Computed values

1. a free-standing (001) film of 8 cation layers cut from antipolar orthorhombic (Pbca) Hf0.5Zr0.5O2, indexed on a 10.0 × 5.2 × 5.1 Å cell, Hf and Zr in alternate planes, bare: r²SCAN+rVV10 (remark: not checked against measurements) effective coordination number in cation layer 1 (counted from the surface, mean of both faces) 5.0, effective coordination number in cation layer 2 (counted from the surface, mean of both faces) 6.7, effective coordination number in cation layer 3 (counted from the surface, mean of both faces) 6.8, effective coordination number in cation layer 4 (counted from the surface, mean of both faces) 6.9
2. free-standing HfO2 slab (parent phase: monoclinic P21/c, orientation: (011), cation layers: 10), unpassivated: r²SCAN+rVV10 (remark: not checked against measurements) effective coordination number in cation layer 1 (counted from the surface, mean of both faces) 5.3, effective coordination number in cation layer 2 (counted from the surface, mean of both faces) 6.4, effective coordination number in cation layer 3 (counted from the surface, mean of both faces) 6.8, effective coordination number in cation layer 4 (counted from the surface, mean of both faces) 6.8, effective coordination number in cation layer 5 (counted from the surface, mean of both faces) 6.8
3. unsupported (112) nanosheet comprising 8 cationic layers of t-ZrO2 (P42/nmc), hkl in the 3.6 × 3.6 × 5.2 Å cell setting, 3 HF/37 Å² adsorbed on each face: r²SCAN+rVV10 (remark: not checked against measurements; it may have no barrier to the lower form; only metastable) effective coordination number in cation layer 1 (counted from the surface, mean of both faces) 6.4, effective coordination number in cation layer 2 (counted from the surface, mean of both faces) 6.1, effective coordination number in cation layer 3 (counted from the surface, mean of both faces) 6.2, effective coordination number in cation layer 4 (counted from the surface, mean of both faces) 6.4